Computed values

formula & space group & case & functional & remark & energy of formation [eV/atom] \\
\hline
KLaHf2O6 & Amm2, no. 38 & - & DFT (PBE) & doubtful & -3.3 \\
Sc2NiGa8 & P4/mmm & - & DFT (PBE) & - & -0.5 \\
Mo3C2Si & P6_3/mmc, no. 194 & - & SevenNet-l3i5 (machine-learned potential) & - & -0.1 \\
La2GeBr2 & R-3m & - & MACE-MPA-0+D3(BJ) (machine-learned potential) & - & -1.7 \\
LaScO3 (lanthanum scandium oxide) & P2/m, no. 10 & - & SevenNet-0 (machine-learned potential) & - & -3.4 \\
VZn2Ge & P4/mmm, no. 123 & - & DFT (PBEsol) & - & 0.0 \\
ordered Cd0.5Mg0.5Te & P-4m2, no. 115 & - & DFT (PBEsol) & - & -0.6 \\
SnGe5 & P3m1, no. 156 & - & MACE-MPA-0 (machine-learned potential) & - & 0.0 \\
Ba2GaSbS6 & Fm-3m, no. 225 & - & DFT (LDA) & - & -1.1 \\
L12 TiZn3 & - & - & SevenNet-0 (machine-learned potential) & - & -0.2 \\
Sr2CrO4 & Fmmm, no. 69 & - & WC & not the ground state; doubtful: it includes the strain energy of another functional's geometry & -2.8 \\
ordered Ti0.5Hf0.5SSe & - & two-dimensional structure & SCAN & doubtful: it includes the strain energy of another functional's geometry & -1.3 \\